According to PBE0-D3(BJ), gaseous Li(dmae) (dmae: 2-dimethylaminoethoxo) has a d_Li-O (central atom-ligand bond) of 1.696 Å, a d_Li-N (central atom-ligand bond) of 2.034 Å, an IAO atomic charge at the Li centre of 0.87 e and a net Bader charge on the Li center of 0.90 e.
According to PBE0-D3(BJ), gaseous Li(hfac) (hfac: hexafluoroacetylacetonato) has a d_Li-O (central atom-ligand bond) of 1.794 Å, an IAO atomic charge at the Li centre of 0.88 e and a net Bader charge on the Li center of 0.92 e.
At the PBE0-D3(BJ) level, gaseous Li(OtBu) shows a d_Li-O (central atom-ligand bond) of 1.584 Å, an IAO atomic charge at the Li centre of 0.93 e and a net Bader charge on the Li center of 0.91 e.